First-principles data

Q: What does HSE06 on r2SCAN geometries give for an In atom (bonded to 6 O; 3.66 Å from the defect) at an O vacancy (charge +2; the missing O was bonded to 2 In and 1 Zn; nearest metals In at 2.3 Å, In at 2.6 Å, Zn at 2.8 Å, Ga at 2.9 Å and Ga at 3.4 Å) in amorphous In-Ga-Zn-O (In:Ga:Zn = 3:2:1) (remark: such values missed their lab check, which had only other elements; a learned potential made the glass)?
A: The ¹¹⁵In quadrupolar coupling constant C_Q is -156 MHz.

Q: What does r2SCAN+rVV10 give for the reaction RuCp2 → C10H9Ru* + H* (by C-H scission; RuCp2 = bis(cyclopentadienyl)ruthenium) on Mo(110) (clean surface) (1.12 nm² cell) (remark: this method missed its lab check on barriers; crowded by its periodic images)?
A: The E_TS − E(separated reactants) is -3.33 eV.

Task: estimate the B2GP-PLYP-D3(BJ)//ωB97X-D3(BJ) result for the gas-phase dissociative electron attachment e⁻ + WCl → W + Cl⁻ (remark: not checked against measurements; a ground state's spin is unsure).
Answer: thermochemical threshold at 0 K 0.82 eV

Q: What does r2SCAN on HSE06 geometries give for a zirconium–oxygen divacancy (VZr–VO) in HfZrO4 (HZO) (space group Pc) (polar orthorhombic phase, Hf and Zr in alternate (001) planes, charge -1, spin 1/2, on the O site with 1 Hf and 2 Zr at a mean 2.11 Å, about C1 symmetry, nucleus: Zr with 7 O at 2.07 to 2.27 Å, 3.79 Å from the atom with the most spin) (remark: this charge is never the stable one; the isotropic part is numerically unsure by about 3 MHz; the isotropic part lacks core polarization; in a test radical the isotropic part was over 25% off the all-electron value)?
A: The ⁹¹Zr Fermi contact term A_iso is 3.91 MHz.

Task: estimate the a collision-limit estimate on r2SCAN-D4//PBE0-D3(BJ) result for the gas-phase reaction Nb(NMe2)5 → Nb(NMe2)4 + NMe2 (remark: not checked against measurements).
Answer: log10 of the upper limit to the high-pressure-limit rate constant (s⁻¹) at 200 °C -2.7, log10 of the upper limit to the high-pressure-limit rate constant (s⁻¹) at 300 °C 1.3 and log10 of the upper limit to the high-pressure-limit rate constant (s⁻¹) at 400 °C 4.0

Task: estimate the binary-encounter-Bethe (BEB) theory on Hartree-Fock orbitals with an ωB97M-V threshold result for gaseous ZrEt4 (name: tetraethylzirconium) (remark: not checked against measurements; Hartree-Fock's electronic state may differ from DFT's).
Answer: electron-impact TICS at 70 eV 28.3 Å², electron-impact TICS at 100 eV 27.3 Å², electron-impact TICS at 200 eV 21.3 Å², electron-impact TICS at 500 eV 12.4 Å² and electron-impact TICS at 1000 eV 7.46 Å²

Q: What does PBEsol give for the band of the wag of CH2 bonded to C and N (mixed with the umbrella of CH3 bonded to C; 3 modes per cell) at the reacting site after the step Ge-H* + Hf(NEtMe)4 → Ge-Hf(NEtMe)3* + HNEtMe on H-terminated Ge(100)-(2×1) (one H per dimer atom) (1.3 nm² cell) (remark: not checked against measurements; the product may have lower forms; rough, from few k-points)?
A: The infrared intensity per cell, sum of the two in-plane polarizations is 12 km/mol.

Q: What does LDA on r2SCAN geometries give for shear displacement of 1/6[11-2] across the (111) slip plane in BP (boron phosphide) (space group F-43m) (in the glide set, beside an intrinsic fault, as in twinning) (remark: not checked against measurements)?
A: The unstable stacking fault energy γ_usf relative to the perfect crystal, relaxed only along the fault normal is 2863 mJ/m² and the generalized stacking fault energy (GSFE) at the end of the slip path, referenced to the perfect crystal, relaxed only normal to the fault plane is 7.3 mJ/m².

Task: estimate the HSE06-D3(BJ)//r2SCAN+rVV10 result for the etch step (*N)2(*NH)Si(OH) + HF(g) → (*N)2(*NH)SiF + H2O(g) (HF replacing OH) on (0001)-oriented β-Si3N4 covered by NH2 and NH species at respective areal densities of 6.0 and 6.0 per nm² (1.50 nm² cell).
Answer: computed gap between the highest occupied and lowest unoccupied levels of the thin slab before reaction, including surface states 4.39 eV, HOMO level of the slab before the etch step (E_vac = 0) -5.08 eV, vacuum-referenced lowest unoccupied eigenvalue of the slab prior to the step -0.69 eV, computed HOMO–LUMO gap of the thin slab at the transition state, including surface states 4.23 eV, computed electronic band gap of the thin slab model at the end of the step, including surface states, with any evolved gas removed 4.30 eV and slab HOMO energy vs. vacuum after reaction, with any gas-phase product removed -5.04 eV

Task: estimate the rev-vdW-DF2 result for CCNC adsorbed on Al/Co-terminated CoAl(110) (remark: this method missed its lab check).
Answer: energy of formation from CH4(g), NH3(g) and H2(g) 5.61 eV

Q: What does RPBE//r2SCAN+rVV10 give for the reaction Al* + 3 F* + 2 Al(CH3)3(g) → Al vacancy + 3 AlF(CH3)2(g) at a top Al atom (originally bonded to 2 O and 2 F) on amorphous Al2O3 surface with an F coverage of 7.2 nm⁻² (1.11 nm² cell) (remark: r2SCAN+rVV10 missed its lab check on which materials etch; one patch of a glass that a learned potential made; the surface is metastable, as it has a lower form)?
A: The ΔE_overall per atom removed is 1.18 eV.

Task: estimate the ωB97M-V//r2SCAN+rVV10 result for the reaction Hf* + H(Me2amd)(g) → Hf(Me2amd)* + H* (on O) (Me2amd = N,N'-dimethylacetamidinate) at a top Hf atom (originally bonded to 6 O) on unmodified (-111) face of monoclinic-phase HfO2 (1.31 nm² cell) (remark: not checked against measurements).
Answer: ligand-uptake reaction energy -2.41 eV